formula & symmetry & case & theory & computed energy gap [eV] & lab value \\
\hline
ilmenite-type TiCoO3 & - & - & BLYP & 0.00 & band gap = 2.2 eV \\
tetragonal In4CsI5 & I4/m, No. 87 & - & SG4 & 1.88 & - \\
TaNbRu3Co3 & P4mm & - & HSE06 & 0.00 & - \\
trigonal SnAlTe3 & P-31m, No. 162 & -1% (0001) biaxial strain & HSE06 & 1.17 & - \\
hexagonal Ga2InAs3 & P63mc, No. 186 & - & r2SCAN0 & 1.50 & - \\
monoclinic ordered Sn0.5Ge0.5Te & Pm, No. 6 & - & vdW-DF3-opt2 & 0.00 & - \\
Y2In2S & R-3m & +2% biaxial strain in the (0001) plane, other dimensions held & OFR2 & 0.00 & - \\
Cu2MgSiS4 & I-42m & on the lattice of Cu2CdSiS4 & RS-DDH & 2.82 & unstrained Cu2MgSiS4 (orthorhombic, Pmn21): band gap = 3.2 eV \\
monoclinic BaO4 & P2/m, No. 10 & - & LDA & 0.00 & - \\
tetragonal Pb4Sn2SiO8 & I-4m2, No. 119 & - & DD-RSH-CAM & 2.94 & - \\
orthorhombic GaInMg2Ba & Fmm2, No. 42 & - & MS0 & 0.00 & - \\
ZrCoGa5 & P4/mmm & - & HSE06 & 0.00 & - \\